Computed values

## tetragonal CaBi (110) (P4/mmm), film thickness 7.9 Å
BEEF-vdW results
surface energy: 0.50 J m⁻²

## monoclinic Co₄P₄Te₃Se (Pc)
r2SCAN results
enthalpy of formation: -0.33 eV per atom

## HgZnS2 (Pmn21), (110) surface, 10.6 Å film
LDA results
calculated electronic band gap: 0.79 eV

## cubic BaNiSn (001) (P2₁3), film thickness 10.3 Å
PBEsol results
E_vac − EF: 3.21 eV

## monoclinic W₅Ag₂ (100) (C2/m), film thickness 9.2 Å
r2SCAN results
mean nearest-neighbor separation: 2.681 angstrom
film thickness measured between the outermost atomic centers: 8.047 angstrom
min. internuclear distance: 2.644 angstrom

## rock-salt CdS, Cd-site Fe (Fe(Cd)), on 1 of 27 sublattice sites
HLE16 results
remark: doubtful: the moment doesn't fit the electron count, so bands are partly filled on this k-mesh
net μ_spin per cell: 4.369 μB
highest spin magnetic moment among all atomic sites: 3.548 μB

## HgZnSe₂, film, in (100) orientation,, thickness ≈ 11 Å, indexed as {10-10} in the underlying hexagonal cell
r2SCAN results
CBM depth below vacuum: 4.48 eV

## hexagonal In₄PN₃ (P6₃mc)
PBEsol results
enthalpy of formation: 0.00 eV per atom

## tetragonal TaCo₃ (I4/mmm), Co-site Ni (Ni(Co)) (site 3 of 3), on 1 of 24 sublattice sites
optPBE-vdW results
near-Fermi-level density of states (DOS, window half-width ≈ 0.4 eV): 1.247 states/eV per atom

## tetragonal BaPt₂As₂ (I4/mmm), neutral Ba-site vacancy (V(Ba)), 25-atom simulation cell, with respect to the elemental phases
PET-MAD-S 1.6 (machine-learned potential) results
formation energy: 4.29 eV

## tetragonal CoGaGe (P4/nmm), Co-site Au (Au(Co)), on 1 of 8 sublattice sites
PBEsol results
near-Fermi-level density of states (DOS, window half-width ≈ 0.4 eV): 0.478 states/eV per atom
DOS spin polarization near EF: -6.42 %
net μ_spin per cell: 4.018 μB
highest spin magnetic moment among all atomic sites: 0.612 μB

## 4H-Ag (P63/mmc), Sc substituting for Ag (site 2 of 2), 1 in 36
r2SCAN results
remark: doubtful: the k-mesh, or the interpolation on it, may be too coarse
near-Fermi-level density of states (DOS, window half-width ≈ 0.4 eV): 0.287 states/eV per atom